Crystal	Symmetry	Functional	Result
RhGeTe4	C2/m	r2SCAN+rVV10	layer work function 5.17 eV; layer thickness between outermost nuclei 3.26 Å; layer spacing in the crystal 5.50 Å; shortest contact between layers 3.33 Å
chromium ditelluride	Cmce	r2SCAN+rVV10	layer work function 5.52 eV; layer net moment 2.5 μB per formula unit; layer thickness between outermost nuclei 3.36 Å; layer spacing in the crystal 6.31 Å; shortest contact between layers 3.73 Å
WNb2Se6	C2/m	r2SCAN+rVV10	layer work function 5.40 eV; layer thickness between outermost nuclei 3.60 Å; layer spacing in the crystal 6.46 Å; shortest contact between layers 3.59 Å
CrPdTe4	C2/m	r2SCAN+rVV10	layer work function 5.22 eV; layer thickness between outermost nuclei 3.24 Å; layer spacing in the crystal 5.57 Å; shortest contact between layers 3.53 Å
Co2NiSe6	C2/m	r2SCAN+rVV10	layer work function 5.67 eV; layer thickness between outermost nuclei 2.73 Å; layer spacing in the crystal 5.23 Å; shortest contact between layers 2.97 Å
Ba2LiN	P42/nmc	r2SCAN+rVV10	layer work function 3.28 eV; layer net moment 0.50 μB per formula unit; layer thickness between outermost nuclei 6.70 Å; layer strain when freed 1.2 %; layer spacing in the crystal 7.98 Å; shortest contact between layers 4.05 Å
ZnRh2Ba2	R-3m	r2SCAN+rVV10	layer work function 2.07 eV; layer thickness between outermost nuclei 4.68 Å; layer strain when freed -0.6 %; layer spacing in the crystal 9.30 Å; shortest contact between layers 4.20 Å
NbMnTe2	Cmce	r2SCAN+rVV10	layer work function 4.47 eV; layer net moment 2.74 μB per formula unit; layer thickness between outermost nuclei 4.87 Å; layer spacing in the crystal 7.44 Å; shortest contact between layers 4.01 Å
CoNiSe4	C2/m	r2SCAN+rVV10	layer work function 5.62 eV; layer thickness between outermost nuclei 2.69 Å; layer strain when freed -4.2 %; layer spacing in the crystal 5.00 Å; shortest contact between layers 3.27 Å
Ta2WTe6	C2/m	r2SCAN+rVV10	layer work function 4.78 eV; layer thickness between outermost nuclei 4.03 Å; layer spacing in the crystal 7.04 Å; shortest contact between layers 3.79 Å
Hf2TiTe6	C2/m	r2SCAN+rVV10	layer work function 4.90 eV; layer thickness between outermost nuclei 3.54 Å; layer spacing in the crystal 6.95 Å; shortest contact between layers 4.10 Å
TaSbS4	P2/m	r2SCAN+rVV10	layer work function 5.49 eV; layer thickness between outermost nuclei 2.87 Å; layer strain when freed 0.0 %; layer spacing in the crystal 5.89 Å; shortest contact between layers 3.48 Å